Simulation summary

hexagonal Ti2Mn3Si (P6_3/mmc)
functional: r²SCAN
density of states within about 0.4 eV of the Fermi level: 1.022 states/eV per atom
shear modulus (Hill average): 111.8 GPa
Young's modulus (Hill average): 287.8 GPa
elastic constant C11: 390.9 GPa
elastic constant C12: 153.4 GPa
elastic constant C13: 136.8 GPa

tetragonal CuAsO4 (I-4), Zn at the Cu position, substitution level 1/4
functional: r2SCAN+D3(BJ)-ATM
substitution energy: -0.9 eV

rhombohedral Hf4Ti4C5 (R3m)
functional: PBEsol
elastic constant C44: 97.81 GPa
Poisson's ratio (Hill average): 0.232

Hf2TaS3Te3, Bi at the Te position (site 2 of 3) in a sheet, substitution level 1/9
functional: r²SCAN
density of states within about 0.4 eV of the Fermi level: 0.383 states/eV per atom

tetragonal Ta3Cd2 (I4/mmm)
functional: PBEsol
volume: 19 Å³/atom

monoclinic Ca2MnSnSe4 (P2/m), neutral Sn on the Se site (next to 3 Ca, 1 Mn and 2 Sn), cell size N_atoms = 32
functional: r²SCAN
remark: doubtful: the run may have ended in a false, metastable or unconverged electronic or spin state
net spin moment of the cell: 22 μB

La2Y2Sn2O (I4/mmm), neutral O vacancy, 35-atom cell, from the pure elements
functional: HSE06
remark: doubtful: it includes the strain energy of another functional's geometry
formation energy: 6.2 eV

(110)-oriented monoclinic Pd8AgGa2 surface (C2/m), t_film = 3.8 Å
functional: HSE06
work function: 4.8 eV

Sc6As5Se (C2/m), (010) surface, 11.5 Å film
functional: HSE06
work function: 3.9 eV

(101)-oriented tetragonal Zr5AlPb2 surface (I4/mcm), t_film = 4.9 Å
functional: r²SCAN
work function: 3.7 eV

rhombohedral Mn4CoTe6 (R-3)
functional: PBEsol
bulk modulus: 52 GPa

SrV2O6 (C2/m)
functional: DD-PBE0
calculated widest gap near the Fermi level: 4.476 eV
calculated gap between filled and empty levels: 4.476 eV

monoclinic BiIn3Se6 (P2_1/m)
functional: PBEsol
formation energy: -0.5 eV/atom

W4SiSe7 (Cm), far pair
functional: LDA
calculated widest gap near the Fermi level: 0.238 eV
calculated gap between filled and empty levels: 0.000 eV

cubic In3Se4 (P-43m), Al at the In position, with 8.33% aluminum
functional: mBEEF
remark: doubtful
density of states within about 0.4 eV of the Fermi level: 0.358 states/eV per atom

Mn6Co5Pt (Immm)
functional: PBEsol
magnetic moment: 2.1 μB/atom

monoclinic In3Al2N3As2 (Cm), neutral vacant In site (site 2 of 3), 30-atom supercell, elemental reference states
functional: PBEsol
formation energy: 3.5 eV

Ti2Pt3 (Cmcm), (010) surface, 7.1 Å film
functional: rev-vdW-DF2
remark: doubtful: it includes the strain energy of another functional's geometry
surface energy: 1.9 J/m2

rhombohedral Cs2SnHgBr6 (R-3)
functional: r2SCAN+rVV10
remark: doubtful: it includes the strain energy of another functional's geometry
formation energy: -1.5 eV/atom

trigonal Sc3Si5 (P31m), Al at the Si position (6-fold site), substitution level 1/15
functional: LDA
density of states within about 0.4 eV of the Fermi level: 0.354 states/eV per atom

Co3Zn2Ge2, (0001)-oriented film, ~13 Å thick, indexed on the ordered crystal's axes, outermost Zn replaced by Ag
functional: vdW-DF2
work function: 4.5 eV

YAgPd6O8 (Pm-3), N substituting for O, 1 in 16
functional: r2SCAN+D3(BJ)
remark: doubtful: the moment doesn't fit the electron count, so bands are partly filled on this k-mesh
net spin moment of the cell: 1.182 μB
largest spin moment on one atom: 0.439 μB

monoclinic ZrSnS4 (C2/m), neutral Sn self-interstitial, 36-atom supercell, elemental reference states
functional: LDA
remark: doubtful: it includes the strain energy of another functional's geometry
formation energy: -0.2 eV

tetragonal Ba2Pd4AuSn3 (P-4m2)
functional: optB86b-vdW
remark: doubtful: it includes the strain energy of another functional's geometry
formation energy: -0.7 eV/atom

Ag3In (Pmmn), (100) surface, 9.4 Å film
functional: r2SCAN+rVV10
remark: doubtful: it includes the strain energy of another functional's geometry
surface energy: 1.0 J/m2

δ-AuSn (P63/mmc), V substituting for Au, 1 in 16
functional: PBEsol
remark: doubtful
density of states within about 0.4 eV of the Fermi level: 0.411 states/eV per atom
net spin moment of the cell: 2.805 μB

Ba2TaN3 (C2/c), (001) surface, 13.2 Å film
functional: HSE06
calculated band gap: 2.8 eV

monoclinic CaCu8Zn4 (C2/m), Hg at the Zn position, substitution level 1/8
functional: HSE06
density of states within about 0.4 eV of the Fermi level: 0.286 states/eV per atom

Tl2HgSnTe4 (I-42m)
functional: LDA
formation energy: -0.2 eV/atom

Rb2TeBr6 (I4/m), I substituting for Br (1-fold site), 1 in 24
functional: LAK
remark: doubtful: it includes the strain energy of another functional's geometry
substitution energy: 0.5 eV

(10-10)-oriented hexagonal Mg2Rh surface (P-62m), t_film = 19.4 Å
functional: r²SCAN
density of states within about 0.2 eV of the Fermi level: 0.328 states/eV per atom

tetragonal FeCoNiGa (I-4m2), neutral Fe on the Ga site, cell size N_atoms = 32
functional: PBEsol
density of states within about 0.4 eV of the Fermi level: 0.714 states/eV per atom
spin polarisation near the Fermi level: -40.97 %
net spin moment of the cell: 34.84 μB
largest spin moment on one atom: 2.692 μB